When the (11-20) surface of Al2NP (P3m1) (3.5 Å film) is calculated with DFT (PBE), the electron affinity is 3.08 eV.

When AlIn₂Sc₂N₅ (C2/m, no. 12) is calculated with r2SCAN meta-GGA, the volume is 11.4 Å³/atom.

When Pb replacing Ga (Pb(Ga)) in GaFe₃O₆ (R3, no. 146) (1 of 4 replaced) is calculated with DFT (PBE), the substitution energy is 3.04 eV.

When the (100) surface of Fe3Ni2 (C2/m) (17.0 Å film) is calculated with AM05, the density of states within about 0.2 eV of the Fermi level is 1.110 states/eV per atom, the spin polarisation near the Fermi level is -52.52 % and the largest spin moment on one atom is 2.639 μB.

When a (101̄0) slab of Al₄Li₅ (P3̄m1, no. 164) (7.7 Å thick film) is calculated with DFT (PBEsol), the density of states within about 0.2 eV of the Fermi level is 0.347 states/eV per atom.

We ran HSEsol on a (112̄0) slab of Hg₂SSe (P3m1, no. 156) (6.4 Å thick film) and found that its theoretical smallest direct gap is 1.986 eV.

When a sheet of VSnSe4 (P2/m) (1 layer) is calculated with DFT (PBE), the work function is 5.49 eV.

When a (112̄0) slab of InScN₂ (R3̄m, no. 166) (6.5 Å thick film) is calculated with DFT (PBE), the mean distance to the nearest neighbour is 2.132 Å, the distance between the film's outermost nuclei is 4.852 Å and the shortest distance between two atoms is 2.065 Å.